DFT results

Q: What does r²SCAN give for monoclinic VPdAu (C2/m)?
A: The net moment is 0.00 μB per atom.

Task: estimate the r²SCAN result for Cr4Si3 (P-1).
Answer: volume 12.3 Å³ per atom

Task: estimate the r2SCAN+U result for ZnCoO2 (R3m).
Answer: energy of formation -1.46 eV per atom

Task: estimate the r²SCAN result for tetragonal Cs₃RuO₂ (P4₂/mnm).
Answer: energy of formation -0.90 eV per atom

Task: estimate the r2SCAN+rVV10 result for triclinic Au₂ZrOSe₄ (P1).
Answer: net moment 0.00 μB per atom

Q: What does r²SCAN give for Zn2InN (P21/m)?
A: The computed band gap is 0.00 eV.

Q: What does r²SCAN give for orthorhombic (H₃O)LiSO₄ (Pna2₁)?
A: The density is 2.05 g/cm³, the energy above competing phases is 10 meV/atom and the cohesive energy is 4.03 eV/atom.

Task: estimate the r²SCAN result for tetragonal VPd₅Se (P4/mmm).
Answer: computed band gap 0.00 eV

Task: estimate the r²SCAN result for Co3MnO8 (P-3m1).
Answer: volume 8.8 Å³ per atom

Q: What does r²SCAN give for a (100)-oriented surface of orthorhombic HBO₂ (Pca2₁)?
A: The surface energy is 0.27 J/m².

Q: What does r²SCAN give for hexagonal Ga₂ReN₃ (P6₃/mmc)?
A: The density is 8.17 g/cm³, the energy above competing phases is 347 meV/atom, the cohesive energy is 4.71 eV/atom and the states at Fermi level is 0.31 per eV per atom.

Q: What does r²SCAN give for orthorhombic MnFe₂Ge₂ (Pmma)?
A: The volume is 14.1 Å³ per atom.

Q: What does r²SCAN give for MnFeSi5 (Pm)?
A: The net moment is 0.00 μB per atom.

Task: estimate the r²SCAN result for a (110)-oriented surface of cubic NbSn (P2₁3).
Answer: surface energy 1.38 J/m²

Task: estimate the r2SCAN+U result for rhombohedral RbMoO₂ (R3̄m).
Answer: net moment 0.00 μB per atom

Task: estimate the r²SCAN result for the (001) surface of LiAgZr2N2S2 (Pm).
Answer: surface energy 0.42 J/m²

Task: estimate the r2SCAN+rVV10 result for trigonal Sc₂SbTe₅ (P3̄m1).
Answer: density 5.64 g/cm³, energy above competing phases 45 meV/atom and cohesive energy 3.86 eV/atom

Q: What does r²SCAN give for a (110)-oriented surface of pyrochlore Ca₂Ru₂O₇?
A: The work function is 5.21 eV.

Q: What does r²SCAN give for Co2Ru5 (Cmcm) (remark: the magnetic order is undecided)?
A: The largest atomic moment is 2.10 μB and the magnetisation is 0.51 T.

Task: estimate the r²SCAN result for tetragonal CoGa₂ (P4/mmm).
Answer: shear modulus 72 GPa and Young's modulus 182 GPa

Task: estimate the r2SCAN+rVV10 result for monoclinic HgNiSe₂ (C2/m).
Answer: computed least direct gap 0.64 eV

Q: What does r2SCAN+U+rVV10 fit to orders give for tetragonal Sr₄Mn₂NCl₉ (P4̄2₁m) (transition: Néel)?
A: The mean-field Néel temperature by the fit to orders is 653 K, the Curie-Weiss temperature by the fit to orders is -1953 K and the magnon bandwidth by the fit to orders is 95 meV.

Q: What does r²SCAN give for triclinic SrBS₃ (P1̄) (non-spin-polarized)?
A: The computed band gap is 2.88 eV.

Q: What does r²SCAN give for trigonal YIn₃N₄ (P3̄m1) (remark: the magnetic order is undecided)?
A: The largest atomic moment is 0.24 μB, the magnetisation is 0.01 T, the size of the spin polarisation at Fermi level is 62 % and the lead of parallel spins over the best other order is 0.0 meV per magnetic atom.

Q: What does r²SCAN give for Fe3Zn3Ge4 (Im-3m)?
A: The shear modulus is 29 GPa and the Young's modulus is 78 GPa.

Task: estimate the r²SCAN result for hexagonal In₂WN₂ (P6̄).
Answer: energy of formation -0.24 eV per atom

Q: What does r²SCAN give for rhombohedral Ra₅Pb₂Po₂Te₂ (R3̄m)?
A: The energy of formation is -1.50 eV per atom.

Task: estimate the r²SCAN result for Bi3InO6 (R-3).
Answer: shear modulus 32 GPa and Young's modulus 84 GPa

Q: What does r²SCAN give for monoclinic CaZn₂CoTe₄ (Cm)?
A: The energy of formation is -0.71 eV per atom.

Task: estimate the r²SCAN result for Zr3Pt4Sb4 (Pc).
Answer: volume 23.2 Å³ per atom

Task: estimate the r2SCAN+D4 result for Ir2Si3Te3 (R-3).
Answer: bulk modulus 115 GPa

Task: estimate the r²SCAN result for orthorhombic Ca₃Zn₂O₅ (Pmn2₁).
Answer: volume 13.0 Å³ per atom